Computed values

otherwise hydrogen-terminated Si(110) surface, reaction Al(CH3)3(g) → Al(CH3)2* + CH3* (dissociative adsorption) at two bonded surface atoms (bare Si and bare Si), 1.25 nm² cell | HSE06-D3(BJ)//r2SCAN+rVV10 with a ωB97M-V cluster correction (remark: r2SCAN+rVV10 missed its lab check on barriers; a barrierless path may exist; the saddle may be that of another motion) | activation barrier (from the adsorbed state) 0.00 eV | transition-state energy (relative to the separated reactants) -0.83 eV | reverse barrier 1.85 eV
methyl-terminated amorphous SiO2 with residual OH (2.8 Si-CH3 and 1.4 OH per nm²), a model of SiOCH, reaction C3H9Si* + H2O → C3H10OSi + H* at a full inhibitor layer of (dimethylamino)trimethylsilane (bound by SiMe3(NMe2) + H* → SiC3H9* + C2H7N; 0.7 per nm²), 1.45 nm² cell | HSE06-D3(BJ)//r2SCAN+rVV10 (remark: r2SCAN+rVV10 missed its lab check on layers' densities and losses; one patch of a glass that a learned potential made; the slab may have a lower form) | activation barrier (from the adsorbed state) 1.51 eV | transition-state energy (relative to the separated reactants) 1.21 eV | reaction energy (from the separated reactants to the adsorbed products) -0.37 eV | reaction energy (from the separated reactants to the separated products) 0.63 eV | desorption energy of the gaseous product 1.00 eV
otherwise H-terminated InN(0001), reaction GaH(g) + NH2* → NH(GaH2)* (insertion in a surface bond) at a surface In atom, H on three top atoms in four, a neighbouring In bears H, 1.30 nm² cell | r2SCAN+rVV10 (remark: not checked against measurements; a lower path may exist; the surface rearranged as it relaxed) | activation barrier (from the adsorbed state) 2.64 eV | transition-state energy (relative to the separated reactants) -0.38 eV | reverse barrier 1.47 eV
Ge(100)-2×1 with both atoms of every dimer capped by a single H, reaction Ge-H* + ZnEt2 → Ge-ZnEt* + C2H6 (ligand exchange on a hydrogen-ended surface), 1.28 nm² cell | ωB97M-V//r2SCAN+rVV10 (remark: not checked against measurements) | activation barrier (from the adsorbed state) 1.47 eV | transition-state energy (relative to the separated reactants) 0.86 eV | reverse barrier (from the adsorbed products) 2.39 eV | overall barrier (largest rise from any state to a later one, desorption included) 1.47 eV
pristine RuO2(110), reaction H2 → H* + H*, 1.18 nm² cell | r2SCAN+rVV10 (remark: this method missed its lab check on barriers; r2SCAN+rVV10's magnetism here may be an artefact) | activation barrier (from the adsorbed state) 0.37 eV | transition-state energy (relative to the separated reactants) -0.12 eV
bare anatase TiO2(001), etch step *Ti + *OH + HF(g) → *Ti-F + H2O(g) (HF turning OH into H2O; once the site has reacted with 1 HF), 1.28 nm² cell | HSE06-D3(BJ)//r2SCAN+rVV10 (remark: not checked against measurements; a barrierless path may exist; a better way to the gas may need less; a higher saddle may lie on the way; no saddle was found) | activation barrier (from the start of the path) 1.75 eV
otherwise bare Si0.5Ge0.5(001)-2×1 surface, biaxially strained by −2.0% to match the in-plane lattice of Si, reaction SiH2* → SiH* + H* (decomposition of an adsorbed fragment; the group's H moves to a surface Si atom that is two bonds from its site) bridging the two atoms of one dimer (Si and Si), 2.36 nm² cell | r2SCAN+rVV10 (remark: this method missed its lab check on barriers; one random arrangement of the alloy) | activation barrier 1.14 eV | reverse barrier 1.02 eV
clean (111) surface of Cu, reaction WCl5 → WCl4* + Cl* (dissociative adsorption), 0.88 nm² cell | RPBE//r2SCAN+rVV10 (remark: r2SCAN+rVV10 missed its lab check on barriers) | activation barrier (from the adsorbed state) 0.21 eV | transition-state energy (relative to the separated reactants) 0.20 eV | reverse barrier 0.24 eV
a-Al2O3 slab with 7.2 surface OH per nm², reaction C6H6N* + H2 → aniline + H* at a full inhibitor layer of aniline (bound by aniline + OH* → C6H6N* + H2O; 4.5 per nm²), 1.11 nm² cell | HSE06-D3(BJ)//r2SCAN+rVV10 (remark: r2SCAN+rVV10 missed its lab check on layers' densities and losses; one patch of a glass that a learned potential made; the slab has a lower form) | activation barrier (from the adsorbed state) 1.74 eV | transition-state energy (relative to the separated reactants) 1.67 eV | reaction energy (from the separated reactants to the adsorbed products) 0.97 eV | reaction energy (from the separated reactants to the separated products) 1.52 eV | desorption energy of the gaseous product 0.55 eV
AlN(0001) with 75% of the surface Al atoms bearing NH2 and 25% bearing NH3, reaction N-H* + Hf(NEtMe)4 → N-Hf(NEtMe)3* + HNEtMe (Hf(NEtMe)4 = tetrakis(ethylmethylamido)hafnium), 1.00 nm² cell | r2SCAN+rVV10 (remark: this method missed its lab check on barriers; crowded by its periodic images; the polar slab has an unscreened field) | activation barrier (from the adsorbed state) 0.96 eV | transition-state energy (relative to the separated reactants) -0.04 eV
hydroxylated monoclinic HfO2(-111), with 2.3 terminal OH and 2.3 bridging OH per nm², reaction O-HfBr3* + H2O → O-HfBr2(OH)* + HBr (co-reactant's ligand exchange; following O-H* + HfBr4 → O-HfBr3* + HBr; the grafted Hf is bonded to two O and one OH of the surface), 1.31 nm² cell | RPBE//r2SCAN+rVV10 (remark: r2SCAN+rVV10 missed its lab check on barriers; a higher saddle may lie on the way; a lower path may exist; other bonds change too; the barrier may be largely the molecule's release from another site) | activation barrier (from the adsorbed state) 1.58 eV | transition-state energy (relative to the separated reactants) 0.60 eV | reverse barrier (from an intermediate) 0.81 eV | overall barrier (largest rise from any state to a later one, desorption included) 1.58 eV
bare tungsten(110), reaction C4H7O* → C3H7* + CO* at a full inhibitor layer of butanoic acid (bound by nPrCOOH → C4H7O* + O* + ½ H2; 4.0 per nm²), 1.48 nm² cell | r2SCAN+rVV10 (remark: this method missed its lab check on layers' densities and losses) | activation barrier 1.83 eV
clean Si0.75Ge0.25(001)-(2×1) surface, pseudomorphically strained to Si (−1.0% strain), reaction SiH3CH3(g) → SiH2CH3* + H* (dissociative adsorption) at the two atoms of one dimer (bare Ge and bare Ge), 2.36 nm² cell | RPBE//r2SCAN+rVV10 (remark: r2SCAN+rVV10 missed its lab check on barriers; one random arrangement of the alloy) | activation barrier (from the adsorbed state) 0.63 eV | transition-state energy (relative to the separated reactants) 0.76 eV | reverse barrier 1.61 eV | overall barrier (largest rise from any state to a later one) 0.76 eV
fluorinated (-111) surface of monoclinic ZrO2 with 18.0 F atoms per nm², ligand transfer F* + GaCl3 → Cl* + GaFCl2, which hands Cl to a top Zr atom (originally bonded to 5 F and 3 O), 1.33 nm² cell | HSE06-D3(BJ)//r2SCAN+rVV10 (remark: r2SCAN+rVV10 missed its lab check on barriers; a higher saddle may lie on the way; a lower path may exist; other bonds change too; the barrier may be largely the molecule's release from another site; the starting site has a lower form; the surface is metastable, as it has a lower form) | activation barrier (from the adsorbed state) 0.78 eV | transition-state energy (relative to the separated reactants) -0.36 eV | reverse barrier (from the adsorbed products) 0.32 eV | overall barrier (largest rise from any state to a later one, desorption included) 1.84 eV
amorphous SiC:H with a hydrogen content of 42 at.% (simulation cell Si40C44H60), reaction Si-Si + H2 → Si-H + H-Si of one molecule with one Si-Si bond, mean over 3 typical bonds | rev-vdW-DF2 on r2SCAN+rVV10 geometries (remark: barely checked against measurements; the glass is a bond-switching model; probably about 0.2 eV too low, to judge by coupled cluster on molecules; at some sites a higher saddle may lie on the way; at some sites the search may have missed a lower form; at some sites the molecule is no longer intact at the start) | activation barrier (from the molecule's lowest state beside the bond) 2.31 eV
β-Si3N4(0001) with 6.0 NH2 and 6.0 NH per nm², reaction N-H* + SiH2Cl2 → N-SiHCl2* + H2 (first ligand exchange), 1.50 nm² cell | rev-vdW-DF2//r2SCAN+rVV10 (remark: r2SCAN+rVV10 missed its lab check on barriers; other bonds change too) | activation barrier (from the adsorbed state) 1.15 eV | transition-state energy (relative to the separated reactants) 0.65 eV | reverse barrier (from the adsorbed products) 1.72 eV | overall barrier (largest rise from any state to a later one, desorption included) 1.15 eV
Mo(110) with 0.9 Br per nm² on its terrace, etch step *Mo + *Br → MoBr(g) (the Mo is an adatom, and takes Br from the terrace), 1.12 nm² cell | rev-vdW-DF2//r2SCAN+rVV10 (remark: not checked against measurements; a higher saddle may lie on the way; a lower path may exist) | activation barrier 0.49 eV | reverse barrier (from the adsorbed products) 0.04 eV
clean GaN (10-10), reaction Al (adatom) + Ga (top layer) → Al (top layer) + Ga (adatom) (an adatom's exchange into the top layer), 1.32 nm² cell | HSE06-D3(BJ)//r2SCAN+rVV10 (remark: not checked against measurements) | activation barrier 1.19 eV | reverse barrier 2.86 eV
otherwise clean silicon (001)-(2×1) surface, reaction Cl* + H* → HCl(g) (recombinative desorption) at the two atoms of one dimer (Si-Cl and C-H), 2.36 nm² cell | RPBE//r2SCAN+rVV10 (remark: r2SCAN+rVV10 missed its lab check on barriers) | activation barrier 2.76 eV | reverse barrier (from the adsorbed products) 0.02 eV | overall barrier (largest rise from any state to a later one, desorption included) 2.76 eV
fluorinated β-Ga2O3(010), with 2.9 terminal F and 8.7 bridging F per nm², etch step *GaF3 + HF(g) → *GaF3-F + H (on 1 O) (HF splitting its H-F bond), 1.37 nm² cell | rev-vdW-DF2//r2SCAN+rVV10 (remark: not checked against measurements; the surface is metastable, as it has a lower form) | activation barrier (from the adsorbed state) 1.07 eV | transition-state energy (relative to the separated reactants) -0.10 eV | reverse barrier 0.64 eV
Cu2O(100) with 5.6 bridging OH per nm² (a model of copper's native oxide), reaction Ru(acac)2(CO)2 → Ru(acac)(CO)2* + acac* (Ru(acac)2(CO)2 = bis(acetylacetonato)dicarbonylruthenium), 1.43 nm² cell | HSE06-D3(BJ)//r2SCAN+rVV10 (remark: r2SCAN+rVV10 missed its lab check on barriers; a lower path may exist) | activation barrier (from the adsorbed state) 1.23 eV | transition-state energy (relative to the separated reactants) 0.03 eV
(100) HfF4, ligand transfer F* + SOCl2 → Cl* + SOFCl, which hands Cl to a top Hf atom (originally bonded to 6 F), 1.52 nm² cell | HSE06-D3(BJ)//r2SCAN+rVV10 (remark: r2SCAN+rVV10 missed its lab check on barriers; a higher saddle may lie on the way; a lower path may exist) | activation barrier (from the adsorbed state) 1.33 eV | transition-state energy (relative to the separated reactants) 0.21 eV | reverse barrier (from the adsorbed products) 0.39 eV | overall barrier (largest rise from any state to a later one, desorption included) 1.33 eV